First-principles data

ordered Cs0.5Na0.5GeF3 (Pm) was studied in PBEsol (remark: doubtful), where its hole mass (harmonic mean over directions) equals 1.973 m_e.